Calculated properties

1. Ni2AgIn [P-6m2]: MACE-MPA-0 (machine-learned potential) bulk modulus B_0 95 GPa
2. Bi3SbSeTe5 [Cm]: PBE+D3(BJ) theoretical bandgap energy 0.2 eV
3. Sr2MnCoO6 [P4/mmm], -3% uniaxial strain along [110]: GGA-PBEsol net magnetization 0.5 μB/atom
4. bismuth aluminum oxide Bi3AlO6 [R3], biaxially strained by -3% in the (0001) plane: GGA-PBE atomic volume 14 Å3/atom
5. lutetium gallium aluminum oxide LuGa2AlO6 [Cm]: SevenNet-l3i5 (machine-learned potential) Hill-averaged shear modulus G_H 63.76 GPa, isotropic Young's modulus in the Voigt–Reuss–Hill (VRH) scheme 166.2 GPa, Hill-averaged Poisson ratio 0.303, longitudinal acoustic velocity (polycrystalline average) 6.053 km s⁻¹, polycrystalline transverse sound velocity 3.216 km s⁻¹, Debye temperature from elastic constants 470.2 K
6. 39R-SiC, [0001] axis strained by +2.25%, remaining dimensions unchanged: GGA-PBEsol avg. NN distance r_NN 1.894 Å, shortest Si–X distance (X in the first shell) 1.894 Å, longest Si–X distance (X = first-shell neighbor) 1.927 Å
7. titanium hafnium niobium oxide TiHf2NbO8 [Cmmm]: GGA-PBEsol lattice parameter a 6.699 Å, unit-cell parameter b 6.762 Å, c-axis length 6.218 Å, D_calc 7.378 g/cc, avg. NN distance r_NN 2.013 Å, shortest Hf–X distance (X in the first shell) 2.045 Å
8. barium nickel vanadium oxide Ba2NiVO6 [P4/mmm]: CHGNet 0.3.0 (machine-learned potential) Hill-averaged shear modulus G_H 50.54 GPa, isotropic Young's modulus in the Voigt–Reuss–Hill (VRH) scheme 132.8 GPa, elastic modulus C11 196.5 GPa, elastic modulus C12 109.8 GPa, elastic modulus C13 87.97 GPa, elastic modulus C33 136.9 GPa
9. GeSb2SeTe3, two-dimensional crystal: rVV10 average two-dimensional elastic modulus E_2D 73.77 N/m
10. HfSSe [P3m1], biaxially strained by +1% in the (0001) plane: B3PW91 theoretical min. direct gap 2.832 eV
11. yttrium gallium aluminum nitride YGaAlN3 [Cm], +4.5% shear, axes [001] and [100]: HSE06@PBE theoretical min. direct gap 3.734 eV
12. lithium palladium iodide Li2PdI6 [I4/mmm]: MACE-MPA-0 (machine-learned potential) (remark: doubtful: it relaxed to a cell whose proportions differ from the given one's by over 8%) ΔE_f -0.6 eV atom⁻¹
13. tantalum titanium vanadium oxide TaTi2VO8 [Cm]: PET-OMat-S+D3(BJ) (machine-learned potential) (remark: without LO-TO splitting) highest Γ-point phonon frequency 874 1/cm
14. magnesium zinc indium oxide MgZnIn4O8 [F-43m], biaxially strained by -2% in the (001) plane: revPBE+D3(BJ) theoretical bandgap energy 1.5 eV
15. fluorite-type PtGa2 [Fm-3m]: MACE-MPA-0 (machine-learned potential) bulk modulus B_0 90 GPa
16. sodium lithium sulfide Na2LiS3 [Amm2]: SCAN electron effective mass 0.36 m_0